First-principles data

With r2SCAN with HSE06 band edges, we obtain for antimony at the lithium position (Sb_Li) in ferroelectric lithium tantalate [R3c] (remark: such peaks were too low in GaN) an emission peak if radiative (hole capture at charge +2) of 1.62 eV.

Calculations on a surface Si atom (bonded to 2 O and C, and to I of the adsorbate; 1.8 Å below the adsorbate-free surface's top heavy atom) beside reacted HfI4 (split into HfI3 (on O) and I (on Si)) on amorphous SiO2 with 4.1 Si-CH3 per nm² (coverage 0.69 per nm²) with PBEsol ΔSCF on r2SCAN+rVV10 geometries (remark: its lab check passed, but had no case like this; one small patch, and a learned potential made the glass; other products may be lower) yield a core-level Si 2p3/2 binding energy (from the vacuum level of the adsorbate-free surface, calibrated to one measured line) of 107.00 eV and a core-level Si 2p3/2 binding-energy shift (relative to the substrate's own line) of -0.83 eV.

With transition-state theory on r2SCAN+rVV10, we obtain for the reaction Hf(MeCp)2Me(OMe) → C14H19HfO* + H* (by C-H scission; Hf(MeCp)2Me(OMe) = methoxo(methyl)bis(methylcyclopentadienyl)hafnium) at a full inhibitor layer of acetic acid (bound by AcOH → C2H3O2* + ½ H2; 7.4 per nm²), less one molecule per cell, on clean (110) surface of tungsten (1.48 nm² surface unit cell, gas-phase pressure of 10 Pa) (remark: not checked against measurements; a product has no bond to the surface, and might desorb; an unconfirmed saddle; with estimated vibrations) a log10 of the reverse rate constant in s⁻¹ (250 °C) of 1.7.

Calculations on the reaction Sc(acac)3* → Sc vacancy + Sc(acac)3(g) at a top Sc atom (originally bonded to 5 F) on 5-coordinated surface site of ScF3 (100) (surface area of 1.62 nm² per cell) with r2SCAN+rVV10 (remark: not checked against measurements; a state may be metastable; includes a rearrangement of the surface; the vacancy's form may be peculiar to r2SCAN+rVV10) yield a desorption energy of the etch product of 3.04 eV.

Calculations on a niobium interstitial (Nb_i) in diamond cubic silicon (charge +1, spin 1, about C3v symmetry, nucleus: Si with 4 Si at 2.33 to 2.36 Å, 4.82 Å from the atom with the most spin, mean of 3 alike) with DD-PBE0 on HSE06 geometries (remark: sensitive to the k-mesh) yield a net spin on the atom (in its Voronoi cell) of 0.028 electrons.

Calculations on the O_Co defect 0.2 Å beneath the Al/Co-terminated (110) surface of CoAl (O shifts off the site during geometry optimization) with rev-vdW-DF2 (remark: this method missed its lab check on pure metals; metastable, as the impurity lies lower away from the site) yield a substitution energy (O taken from gaseous H2O minus H2, Co returned to ferromagnetic solid Co) of -0.32 eV and a segregation energy (from the like site 4.1 Å deep, negative if this site is favored) of -1.92 eV.

With r2SCAN+rVV10, we obtain for the reconstructed clean β-Ga2O3(010) surface after adsorption of 0.7 HF molecules per nm² (surface area of 1.37 nm² per cell) (remark: a rebuilt layer, which a real surface needn't reach) a mean Bader charge (added F bonded to 2 Ga) of -0.78 e and a mean F-Ga bond length (added F bonded to 2 Ga) of 1.951 Å.

Calculations on wurtzite AlN co-doped with Zn (8.33% of cation sites) and Hf (8.33% of cation sites) ((0001) film, equibiaxial strain +1%, one SQS realization (Al40Zn4Hf4N48), single polarization domain) with r2SCAN meta-GGA (remark: the same calculation in r2SCAN+rVV10 missed its lab check) yield a piezoelectric constant d33,f of a clamped film (along its normal) of 6.43 pm/V.

Calculations on a Si dangling bond back-bonded to three N atoms near the interface of Si3N4 on the polar faces of GaN (5.1 Å into the amorphous Si3N4 from interface 2, the N face, (000-1), of GaN against Si3N4, total charge 0, reaction: Si-H → bare Si + H on a nearby anion) with r2SCAN + harmonic transition-state theory (remark: one path at one site in one model; only H's modes are counted; no tunnelling; not checked against measurements) yield a kinetic isotope effect on the forward rate, hydrogen over deuterium (at 125 °C) of 2.0, a kinetic isotope effect on the forward rate, hydrogen over deuterium (at 400 °C) of 1.7, a kinetic isotope effect on the reverse rate, hydrogen over deuterium (at 125 °C) of 3.9 and a kinetic isotope effect on the reverse rate, hydrogen over deuterium (at 400 °C) of 2.4.

Calculations on a surface Cu atom (bonded to 9 Cu, and to I and Sn of the adsorbate; level with the adsorbate-free surface's top heavy atom; one of 2 alike) beside reacted SnI4 (split into I2Sn (on Cu) and 2 × I (on Cu)) on pristine copper (111) substrate (adsorbed at an areal density of 1.14/nm²) with r2SCAN ΔSCF on r2SCAN+rVV10 geometries (remark: its lab check passed, but had no case like this; other products may be lower) yield a core-level Cu 2p3/2 binding energy (from the Fermi level, calibrated to one measured line) of 932.88 eV, a core-level Cu 2p3/2 binding-energy shift (relative to the substrate's own line) of 0.08 eV, an initial-state part of the Cu 2p3/2 shift (relative to the substrate's own line) of 0.01 eV and a final-state (screening) part of the Cu 2p3/2 shift (relative to the substrate's own line) of 0.07 eV.

Calculations on the sublimation of VOF3 (sheet structure in P21/c, primitive cell of 4 formula units) with PBE0-D4//rev-vdW-DF2 (remark: the same calculation in rev-vdW-DF2 missed its lab check on differences between like compounds; the volume may be wrong, to judge by measurements) yield a static sublimation energy (no vibrations) of 47.3 kJ/mol, a sublimation enthalpy at 298 K of 42.8 kJ/mol and a D4 dispersion part of the static sublimation energy of 35.9 kJ/mol.

Calculations on Hf5CuPb3 [P63/mcm] (r2SCAN structure) with r2SCAN+SOC + Boltzmann transport with a constant mean free path (remark: the same calculation in r2SCAN missed its lab check; a component's sign depends on the scattering that is assumed; may not be converged; so anisotropic that a polycrystal's value can lie far from the mean) yield an ordinary weak-field Hall coefficient at 295 K (negative if electron-like) (field along a) of -0.459 ×10⁻¹⁰ m³/C, an ordinary weak-field Hall coefficient at 295 K (negative if electron-like) (field along c) of -0.518 ×10⁻¹⁰ m³/C and an ordinary weak-field Hall coefficient at 295 K (negative if electron-like) (averaged over directions) of -0.479 ×10⁻¹⁰ m³/C.

Calculations on thermal ALD of molybdenum films on Mo(110) from MoF6, with SiH4 as the second reactant (doses: 10 Pa for 2 s then 100 Pa for 10 s, with 5 s purges) with a mean-field microkinetic model on rev-vdW-DF2 (worse than guessing on published processes) (remark: this model missed its lab check; some by-products' volatility is assumed; by-products leave only because the model's crowding weakens their binding; self-limited growth) yield a net Mo growth per cycle (100 °C) of 9.4 atoms/nm², a net Mo growth per cycle (200 °C) of 8.9 atoms/nm², a net Mo growth per cycle (300 °C) of 12 atoms/nm² and a net Mo growth per cycle (400 °C) of 12 atoms/nm².

Calculations on an isolated system of one neutral cobalt atom and one neutral lead atom (lowest state found, E(AB) − E(A) − E(B)) with scalar-relativistic CCSD(T) (remark: not checked against measurements) yield an interaction energy (0.8 Å apart) of 482.9 eV and an interaction energy (0.9 Å apart) of 299.3 eV.

Calculations on gaseous PH(iPr)⁺ (rearranged, cation of: hydrido(isopropyl)phosphorus) with ωB97M-V//ωB97X-D3(BJ) yield a ground-state spin multiplicity of 1.

Calculations on a fluorine interstitial (F_i) in wurtzite beryllium oxide [P6_3mc] (best-case growth conditions for incorporation, μ_F = -2.83 eV with the elemental standard state as zero) with r2SCAN with HSE06 band edges (remark: a lower state may be missing; not checked against measurements) yield a formation energy with Fermi level at valence band top (charge +1) of 3.06 eV, a formation energy with Fermi level at valence band top (charge 0) of 6.53 eV, a formation energy with Fermi level at valence band top (charge -1) of 9.68 eV and a formation energy with Fermi level in mid gap of 4.90 eV.

With r2SCAN+rVV10//rev-vdW-DF2, we obtain for the reaction 4 CoAl(s) + [Al(N(CH3)2)3]2(g) → 6 AlN(s) + 4 Co(s) + 3 C(s) + 9 CH4(g) (remark: this method missed its lab check, putting depositions too far uphill) an electronic reaction energy of -15.72 eV, a reaction free energy with each gas at 1 bar (200 °C) of -21.23 eV, a reaction free energy with each gas at 1 bar (300 °C) of -22.20 eV and a reaction free energy with each gas at 1 bar (400 °C) of -23.15 eV.

Calculations on a surface O atom (bonded to 2 Al; 3.7 Å below the adsorbate-free surface's top heavy atom) beside reacted HF (split into F (on Al) and H (on O)) on clean amorphous Al2O3 (adsorbed at an areal density of 0.90/nm²) with r2SCAN ΔSCF on r2SCAN+rVV10 geometries (remark: its lab check passed, but had no case like this; one small patch, and a learned potential made the glass; other products may be lower) yield a core-level O 1s binding energy (from the vacuum level of the adsorbate-free surface, calibrated to one measured line) of 535.56 eV, a core-level O 1s binding-energy shift (relative to the substrate's own line) of -1.31 eV, an initial-state part of the O 1s shift (relative to the substrate's own line) of -1.26 eV and a final-state (screening) part of the O 1s shift (relative to the substrate's own line) of -0.05 eV.

Calculations on the gas-phase dissociation 4-CF3C6H4NH2 → C6H6N (SMILES Nc1cc[c]cc1) + CF3 (parent molecule: 4-(trifluoromethyl)aniline) with PBE0-D3(BJ)//ωB97X-D3(BJ) (remark: not checked against measurements) yield a bond dissociation energy at 0 K of 4.69 eV.

With transition-state theory on optB88-vdW//r2SCAN+rVV10, we obtain for the reaction O-H* + HfCp2Me2 → O-Hf(C5H5)Me2* + CpH (HfCp2Me2 = bis(cyclopentadienyl)dimethylhafnium) on TiN(111) terminated by a full O overlayer where the next N plane would sit, with one H per three O (0.93 nm² surface unit cell, gas-phase pressure of 10 Pa) (remark: r2SCAN+rVV10 missed its lab check on sticking probabilities; a lower path may exist; a structure isn't fully relaxed; crowded by its periodic images; the path was followed in a higher electronic state; the saddle may be that of another motion; with estimated vibrations) a log10 of the net rate per site in s⁻¹, ignoring competing reactions (150 °C) of -7.0, a log10 of the net rate per site in s⁻¹, ignoring competing reactions (250 °C) of -5.9, a log10 of the net rate per site in s⁻¹, ignoring competing reactions (350 °C) of -5.2 and a log10 of the net rate per site in s⁻¹, ignoring competing reactions (450 °C) of -4.6.

Calculations on a Mo(110)/a-Al2O3/Mo(110) sandwich structure (at interface 2) with HSE06 hybrid DFT (remark: one small model of the interface; this method failed its lab check) yield an electron barrier from the Fermi level to the oxide's CBM of 1.73 eV.

With r2SCAN meta-GGA, we obtain for an O atom (bonded to 3 In and 1 Ga; 3.25 Å from the defect) at interstitial H (charge +1; as a hydroxyl; nearest metals Ga at 2.4 Å, In at 2.7 Å, In at 2.8 Å, Ga at 3.1 Å and Ga at 3.3 Å) in a-In-Ga-O (cation ratio In:Ga = 1:1) (remark: not checked against measurements; a learned potential made the glass; without the cell's charged background, about 0.2 eV higher per unit of positive charge; with the core hole its sign may differ) an initial-state O 1s binding-energy shift (relative to its element's mean in the defect-free film) of 0.46 eV and an initial-state O 1s binding-energy shift (relative to the same atom without the defect) of -0.10 eV.

Calculations on the reaction 1/2 [CoCl2]2(g) + 3/2 Si2H6(g) → CoSi2(s) + SiCl2(g) + 9/2 H2(g) with rev-vdW-DF2 (remark: this method missed its lab check, putting depositions too far uphill) yield an electronic reaction energy of -2.88 eV, a reaction free energy with each gas at 1 bar (200 °C) of -4.69 eV, a reaction free energy with each gas at 1 bar (300 °C) of -5.02 eV and a reaction free energy with each gas at 1 bar (400 °C) of -5.36 eV.

With ωB97X-D3(BJ), we obtain for gaseous TeMe(NHMe)⁻ (doublet, anion of: methyl(methylamido)tellurium) (remark: the ion is at best metastable) a Te-C distance (center to ligand) of 2.148 Å, a Te-N distance of 2.627 Å and a C-Te-N angle of 80 degrees.